Calculated properties

PBEsol on r²SCAN geometries gives chromium impurity atoms dissolved in MoN [Pnma] (chemical-potential range limited by precipitation of the pure elements or by vacancies forming spontaneously, without other compounds as competing phases) (remark: the same calculation in r2SCAN missed its lab check; the perfect host can distort, which makes this less sure; this route is in doubt) an activation energy for Mo-vacancy-mediated diffusion at equilibrium under Mo-rich conditions, referenced to the most stable site of 3.66 eV and a Q (V_Mo mechanism, equilibrium, N-rich, from the most stable site) of 2.59 eV.
RPBE on r²SCAN geometries predicts that platinum impurity atoms dissolved in AlMo3 [Pm-3n] (chemical-potential range limited by precipitation of the pure elements or by vacancies forming spontaneously, without other compounds as competing phases) (remark: the same calculation in r2SCAN missed its lab check; this route is in doubt) has an activation energy for Mo-vacancy-mediated diffusion at equilibrium under Mo-rich conditions, referenced to the most stable site of 5.92 eV and a Q (V_Mo mechanism, equilibrium, Al-rich, from the most stable site) of 5.01 eV.